First-principles data

In₂GaAlAs₄ (space group Pm, #6) by PET-OMAD-S (machine-learned potential) => enthalpy of formation -0.27 eV/atom
Sc3InAl2N6 (space group Cm) by SevenNet-l3i5 (machine-learned potential) => enthalpy of formation -1.24 eV/atom
MgO (space group P63mc) by PBE => enthalpy of formation -2.64 eV/atom; vs observed: MgO (rock salt, Fm-3m): formation enthalpy = -143.9 kcal/mol
Ga₅P₃As₂ (space group R3m, #160) by r²SCAN+D4 => enthalpy of formation -0.49 eV/atom
InAlN2 (space group P3m1) by PET-OMat-S+D3(BJ) (machine-learned potential) => enthalpy of formation -0.68 eV/atom
Ir₂Cu (space group I4/mcm, #140) by LDA (remark: doubtful: it includes the strain energy of another functional's geometry) => enthalpy of formation 0.42 eV/atom
AgB4Ge (space group Pmmm) by MACE-MPA-0 (machine-learned potential) => enthalpy of formation 0.54 eV/atom
SnO (space group F4̄3m, #216) by PBE (remark: doubtful: it includes the strain energy of another functional's geometry) => enthalpy of formation -0.80 eV/atom; vs observed: SnO (P4/nmm): formation enthalpy = -280.7 kJ/mol, or -1.455 eV/atom (298 K)
TaMoTe₄, nanosheet by LDA (remark: doubtful: it includes the strain energy of another functional's geometry) => enthalpy of formation -0.18 eV/atom
Ag₂PbGeSe₄ (space group I4̄, #82) by PBEsol => enthalpy of formation -0.17 eV/atom
Ti3Co3GeSi2 (space group P-6) by SevenNet-0 (machine-learned potential) => enthalpy of formation -0.78 eV/atom
SrCaRu2O6 (space group P4/mmm) by r2SCAN (remark: doubtful: it includes the strain energy of another functional's geometry) => enthalpy of formation -1.98 eV/atom
SnHgS₂ (space group P6̄m2, #187) by rev-vdW-DF2 => enthalpy of formation -0.15 eV/atom
θ-Ni₂Si by LDA => enthalpy of formation -0.60 eV/atom; vs observed: Ni2Si (orthorhombic, Pnma): formation enthalpy = -34.1 kcal/mol, or -0.493 eV/atom (298 K)
ScTaO₄ (space group P4̄m2, #115) by PBE (remark: doubtful: it includes the strain energy of another functional's geometry) => enthalpy of formation -3.02 eV/atom
SrMg₂ Laves phase by optB88-vdW (remark: doubtful: it includes the strain energy of another functional's geometry) => enthalpy of formation -0.13 eV/atom; vs observed: formation enthalpy = -21.3 kJ/mol (Laves phase)
Ca₂H₃NO₆ (space group P6̄2m, #189) by PBEsol => enthalpy of formation -1.67 eV/atom
PdIr₃Ge₂Si₂ (space group Pm, #6) by r2SCAN => enthalpy of formation -0.55 eV/atom
Mn₂Fe₃Ni₃ (space group Pmm2, #25) by PET-OMat-S (machine-learned potential) => enthalpy of formation 0.02 eV/atom
TiMoPt₃Co₃ (space group P4̄m2, #115) by LDA (remark: doubtful: it includes the strain energy of another functional's geometry) => enthalpy of formation -0.37 eV/atom
MgGe2SiO5 (space group P3m1) by LDA (remark: doubtful: it includes the strain energy of another functional's geometry) => enthalpy of formation -1.79 eV/atom
ZrGe₃O₈ (space group C222, #21) by PBEsol => enthalpy of formation -2.10 eV/atom
MgSnN₂ (space group P3m1, #156) by PW91 => enthalpy of formation -0.38 eV/atom
In3PAs2 (space group P63mc) by PBEsol => enthalpy of formation -0.19 eV/atom